First-principles data

tetragonal Ti2Co2Ir2GaAl (No. 115); r2SCAN; elastic modulus c11 362 GPa; elastic modulus c12 99.5 GPa; elastic modulus c13 167 GPa; elastic modulus c33 293 GPa; elastic modulus c44 130 GPa; elastic modulus c66 65.1 GPa